Al(CH3)Cl2(ads) → Al(CH3)Cl(ads) + Cl(ads) on Al-terminated Ni2Al3(10-11) / optB88-vdW//rev-vdW-DF2 (remark: this method puts whole depositions too far uphill) / ΔE_rxn (species adsorbed separately) 0.22 eV
homogeneous gas-phase silylation step ZrF4 + SiH2Cl2 → Zr(SiHCl2)F3 + HF / transition-state theory with Eckart tunneling on ωB97M-V//ωB97X-D3(BJ) (remark: not checked against measurements) / log10 of the high-pressure-limit rate constant (cm³ molecule⁻¹ s⁻¹) at 100 °C -42.5 / log10 of the high-pressure-limit rate constant (cm³ molecule⁻¹ s⁻¹) at 200 °C -36.4 / log10 of the high-pressure-limit rate constant (cm³ molecule⁻¹ s⁻¹) at 300 °C -32.5 / log10 of the high-pressure-limit rate constant (cm³ molecule⁻¹ s⁻¹) at 400 °C -29.7
molecular O2 interstitial defect in amorphous GaZnO (Ga/Zn = 5/1), void-adjacent site where it sits as triplet O2 in charge state 0, neither O bonded to a metal, EF at the CBM, relative to O2 gas / HISS (remark: a learned potential made the glass; not checked against measurements, and a related check on crystals missed; without dispersion; one site in one model) / formation energy in charge state 0 0.88 eV / formation energy in charge state -1 -1.07 eV / formation energy in charge state -2 -2.36 eV
alpha-Al2O3, Zn substituting for Al complexed with Mg substituting for Al (Zn(Al)–Mg(Al)), charge +1, spin 3/2, about C1 symmetry, nucleus: O with 3 Al at 1.88 to 1.99 Å and 1 Zn at 2.07 Å, 4.72 Å from the atom with the most spin / r2SCAN on HSE06 geometries (remark: in a test radical the isotropic part was over 25% off the all-electron value) / isotropic ¹⁷O HFCC -13.0 MHz / electron–nuclear dipolar coupling constant T for ¹⁷O (A∥ = A_iso + 2T) -12.9 MHz
rutile GeO2 in P42/mnm, N on O's site, net spin 1 μB at charge 0 and 0 μB at charge -1 / HSE06 (remark: from an extrapolated curve; such barriers missed their lab check, and real ones can be far lower) / classical thermal barrier for hole capture from the 1D configuration-coordinate model, starting charge state -1 0.26 eV
the gas-phase abstraction Pt(acac)2 + O → Pt(CH3C(O)CHC(CH2)O)(acac) + OH, acac: acetylacetonate / r2SCAN-D4//ωB97X-D3(BJ) (remark: the same calculation in ωB97M-V missed its lab check on activation energies) / TS enthalpy relative to isolated reactants (triplet surface, T = 298 K) -28.5 kJ/mol
the gas-phase dissociative electron attachment e⁻ + ZrH(iPr)3 → Zr(iPr)3⁻ (rearranged) + H / r2SCAN-D4//ωB97X-D3(BJ) (remark: not checked against measurements) / minimum energy thermochemically required for the reaction at 0 K 2.83 eV
O2Zr in P42/nmc, no. 137, decohesion between adjacent (100) planes, tetragonal phase, cleaved across a 1.80 Å interplanar gap, both faces terminated by mixed Zr and O layers / r2SCAN+rVV10 on r2SCAN geometries (remark: not checked against measurements; may depend on the slab's thickness) / relaxed cleavage energy (sum over both faces, 1×1 cell) 3.36 J/m²
cyclo[C(CHCO)CHCHCHCH] adsorbed on Rh(100) / optB88-vdW//rev-vdW-DF2 (remark: the same calculation in rev-vdW-DF2 missed its lab check) / ΔE_form with H2O, CH4 and H2 gases as the energy reference 5.82 eV
AlN (0001) face with adsorbed fluorine (F/top-layer Al atomic ratio = 0.75), surface Al atom (bonded to 3 N, and to O of the adsorbate; 1.8 Å below the adsorbate-free surface's top heavy atom) beside intact adsorbed H2O, adsorption density 1.00 nm⁻² / PBEsol ΔSCF on r2SCAN+rVV10 geometries (remark: its lab check passed, but had no case like this; the slab has an unscreened polarization field; the slab's own field lowers the top's lines by roughly 0.55 eV against the substrate's; its calibration, in a metal, may not carry over; a bond of the surface opens) / Al 2p3/2 binding energy (referenced to the vacuum level of the adsorbate-free surface, calibrated to one measured line) 80.15 eV
W(110), with half a layer of O in threefold hollows (2×1), O atom (in CH2O; bonded to H and C; donating an H bond to O) of reacted HCOOH (split into CH2O (on W) and O (on W)), coverage 0.88 per nm² / r2SCAN on r2SCAN+rVV10 geometries (remark: other products may be lower) / net Bader charge of the oxygen atom in the ground state -1.22 e / Bader atomic charge q(O) in the core-hole final state, hole charge counted -0.96 e / adsorbate Bader electron gain in the core-hole state (overstates charge transfer) 0.77
Pd_5 cluster adsorbed on Ag(111), unreacted with the surface / r2SCAN+rVV10 (remark: this method missed its lab check; rests on an intact structure that is metastable against reacting with the surface) / energy difference between heaped or upright and flat-lying structures (former minus latter) 0.86 eV
(010) facet of YF3, ligand transfer F* + Si(CH3)4 → CH3* + SiF(CH3)3, which hands CH3 to a top Y atom (originally bonded to 8 F), surface unit cell of 1.66 nm² / transition-state theory on RPBE//r2SCAN+rVV10 (remark: r2SCAN+rVV10 missed its lab check on barriers) / log10(rate/s⁻¹) per free site, from the gas at 1 Torr and 150 °C -37.7 / log10(rate/s⁻¹) per free site, from the gas at 1 Torr and 250 °C -30.4 / log10(rate/s⁻¹) per free site, from the gas at 1 Torr and 350 °C -25.4
attack of HF on SiF3-OSn(OH)3 (a cluster representing tin silicate) that breaks the Si–O bond in water, 3 added explicit waters, c(etchant) = 1 mol/L, along the associative path / ωB97M-V/SMD//B3LYP-D4 (remark: this method missed its lab check; includes the metal's uptake of water; the metal may hold too few waters; forms with a further bridge, which can be much lower, were left out) / electronic energy of the adduct (third intermediate) referenced to the infinitely separated reactants -142.9 kJ/mol / electronic energy of the fourth transition state relative to the separated reactants (Si-O breaks and H transfer) -111.1 kJ/mol / ΔEel(separated reactants → product complex) -127.1 kJ/mol
clean CoSi2(111) surface with Si–Co–Si trilayer termination, C atom (in CH3; bonded to 3 H, and to Si and Co of the surface) of reacted InMe3 (split into CH3In (on Co and Si), CH3 (on Co and Si) and CH3 (on Si)), adsorption density 0.91 nm⁻² / r2SCAN ΔSCF on r2SCAN+rVV10 geometries (remark: its lab check passed, but had no case like this; other products may be lower) / C 1s core-level binding energy relative to EF (calibrated against one experimental peak) 283.87 eV
Zr in P63/mmc, no. 194, C(i) migration, highest-energy TS for 3D migration, C neighbors: 5 Zr / r²SCAN (remark: rough, from a coarse k-mesh) / relaxation volume ΔV_rel 6.3 Å^3
clean Si(100) surface with the p(2×2) buckled-dimer reconstruction, one impact of a neutral 5 eV F atom, impacting along the normal, in-plane distances 1.79 Å from the uppermost Si and 0.84 Å from an Si 1.4 Å below the top, at 0 K / PBEsol on r2SCAN geometries (remark: not checked against measurements; one trajectory, not a mean; too near zero to tell its sign) / permanent energy change from the F impact (relaxed slab with the F and any ejected species at rest, vs. untouched slab and free projectile) -1.48 eV
Hf2Si2O5N2 glass, reaction Si-N + H2 → Si-H + H-N of one molecule with one Si-N bond, at one 1.68 Å bond picked as typical, with the attacked Si bonded to 2 O and 2 N, and the leaving N to 2 Si and 1 Hf at angles of 126° and 134° to the bond / r2SCAN+rVV10 (remark: barely checked against measurements; a learned potential made the glass; probably about 0.2 eV too low, to judge by coupled cluster on molecules; the search is unsure in glasses with a metal; the attacked bond doesn't fully break; a higher saddle may lie on the way) / reaction barrier measured from the free molecule and the empty glass 2.69 eV / activation energy relative to the molecule's lowest-energy state next to the bond 1.79 eV
[Mn(H3SiO4)(H2O)5]2+ cation in aqueous media, octahedral, quintet, ligand bound by 1 O, protonated at O ×3; ligand, in any protonation state: silicate / B3LYP-D4/C-PCM with no outer waters / d(Mn–O_ligand) 1.796 Å / d_min(Mn–OH2) 1.987 Å / longest Mn–OH2 bond length 2.180 Å
*CH3CH2I → *CH3CHI + *H on Mo(110) predosed with bromine to 5.3 atoms nm⁻², 1.12 nm² surface supercell / RPBE//rev-vdW-DF2 (remark: the layer rearranges into a higher form than its reference, and a lower one may exist; the path may rise further; any barrier to entering the layer is left out; only an estimate, as no saddle converged; further bonds break past the saddle; the top lies below the separated reactants or products) / transition-state energy relative to the gas-phase reactant 0.55 eV
H_Cu in the outermost atomic layer of Cu(100), vacancy formation included, H at the side of the vacancy / BEEF-vdW on rescaled rev-vdW-DF2 geometries (remark: the same calculation in rev-vdW-DF2 missed its lab check on pure metals) / E_f(H_Cu) with μ_H = ½ E(H2, g) and μ_Cu from bulk Cu 0.46 eV / energy change on moving the impurity to this site from an equivalent site 5.4 Å below the surface -0.91 eV
the reaction Ru(EtCp)2(g) + AlH3(N(CH3)3)(g) → RuAl(s) + 3/2 CH3CCH(g) + 23/4 C2H4(g) + HCN(g) / r2SCAN+rVV10//rev-vdW-DF2 (remark: this method missed its lab check, putting depositions too far uphill) / reaction energy (electronic) 6.41 eV / free energy change of the reaction at 200 °C, 1 bar of each gas 0.89 eV / free energy change of the reaction at 300 °C, 1 bar of each gas -0.18 eV / free energy change of the reaction at 400 °C, 1 bar of each gas -1.24 eV
an O vacancy with added H and OH near the interface of HfO2/SiO2 on Si(001), 0.1 Å into the amorphous SiO2 from interface 1, the upper (001) face of Si against SiO2 / HSE06 (remark: one site in one model; a metastable level; a lower structure may be missing; this method missed its lab check) / E(+2/+1) − EV, with EV of Si 0.10 eV
rutile GeO2 (P42/mnm) with Ce on 4.17% of the Ge sites (1.5×10²¹ cm⁻³), periodic array of neutral dopants, at the undoped r2SCAN lattice, site symmetry mmm, no spin-orbit coupling / HSE06 on r2SCAN geometries (remark: not checked against measurements; another form is close in energy, and other methods may prefer it) / impurity scattering potential for electrons (rms matrix element times cell volume) at q = 0.73 Å⁻¹ and 1.54 eV from the conduction band edge 2 eV Å³
bare (001) surface of monoclinic WO3, etch step *OH + *OH → *O + H2O(g) (H2O forming from OH and a neighbouring OH; once the site has reacted with 2 HBr), surface unit cell of 1.08 nm² / transition-state theory on HSE06-D3(BJ)//r2SCAN+rVV10 (remark: not checked against measurements; the initial surface may have a lower form) / lg(k/s⁻¹) for passage over the barrier at 25 °C 1.6 / lg(k/s⁻¹) for passage over the barrier at 250 °C 6.6 / lg(k/s⁻¹) for passage over the barrier at 600 °C 9.3
h-BN in P63/mmc, no. 194, C substituting for B complexed with C substituting for B (C(B)–C(B)), at the measured lattice, charge +1, spin 1/2, about C2v symmetry, nucleus: N with 1 C at 1.39 Å and 2 B at 1.47 to 1.48 Å, 1.39 Å from the atom with the most spin, mean of 2 alike / r2SCAN on HSE06 geometries (remark: in a test radical the isotropic part was over 25% off the all-electron value) / isotropic ¹⁴N hfcc -2.12 MHz / ¹⁴N dipolar HFCC A_dip (A∥ = A_iso + 2A_dip) 1.63 MHz
baddeleyite-type HfO2, interstitial F atom complexed with Ti substituting for Hf (F(i)–Ti(Hf)), charge -2, spin 1/2, about C1 symmetry, nucleus: Hf with 7 O at 2.02 to 2.27 Å, 3.34 Å from the atom with the most spin / HSE06 (remark: hardly checked against measurements for such a metal; the isotropic part lacks core polarization) / hafnium-177 hyperfine interaction tensor eigenvalue closest to zero 3.94 MHz / ¹⁷⁷Hf principal hyperfine coupling constant (middle by magnitude) 4.25 MHz / largest-magnitude principal value of the ¹⁷⁷Hf hyperfine tensor 4.49 MHz
Mn adatom on freestanding pristine h-BN monolayer, biaxially stretched by 2% / RPBE on r2SCAN+rVV10 geometries (remark: the same calculation in r2SCAN+rVV10 missed its lab check) / E_ads at the most favorable site, referenced to the isolated atom, positive for binding -0.08 eV / ETS (through-sheet penetration, free atom = 0) 5.95 eV
zircon (O4SiZr), O vacancy complexed with the O vacancy (V(O)–V(O)), charge -3, spin 1/2, about C1 symmetry, nucleus: Zr with 6 O at 2.20 to 2.68 Å and 1 Zr at 3.09 Å, with the most spin / DD-PBE0 on HSE06 geometries (remark: hardly checked against measurements for such a metal; much of the isotropic part may be the PAW potential's error; the isotropic part is numerically unsure by about 3 MHz; the orbital term is left out, and may be large; the isotropic part lacks core polarization) / isotropic component of the ⁹¹Zr hyperfine tensor 89.2 MHz
CoSn in P6/mmm, CoSn-type structure, in shear on (0001) along [-12-10], other stresses relaxed / r²SCAN (remark: run without spin, though a magnetic state lies lower at the highest stress) / energy increase ΔE relative to the unsheared crystal at 21% shear strain 157.4 meV/atom / energy increase ΔE relative to the unsheared crystal at 24.5% shear strain 202.9 meV/atom / energy increase ΔE relative to the unsheared crystal at 28% shear strain 249.4 meV/atom / energy increase ΔE relative to the unsheared crystal at 31.5% shear strain 295.8 meV/atom / energy increase ΔE relative to the unsheared crystal at 35% shear strain 340.6 meV/atom
alpha-quartz SiO2 in P3221, F on O's site next to S on O's site, charge 0, spin 1/2, about C1 symmetry / r2SCAN on HSE06 geometries (remark: this charge is never the stable one) / net unpaired spin on all fluorine atoms combined 0.00 electrons / net unpaired spin on all oxygen atoms combined 0.26 electrons / net unpaired spin on all sulfur atoms combined 0.13 electrons / net unpaired spin on all silicon atoms combined 0.60 electrons
ordered In0.25Al0.75P in P-43m, no. 215, Bi substituting for In (Bi(In)), ordered phase of the alloy / r2SCAN with HSE06 band edges (remark: spin-orbit coupling matters here, and is left out; the host's gap may be too narrow) / (+2/+1) charge transition level above the VBM 0.65 eV / (+2/+1) charge transition level below the CBM 1.75 eV / (+1/0) charge transition level above the VBM 1.26 eV / (+1/0) charge transition level below the CBM 1.14 eV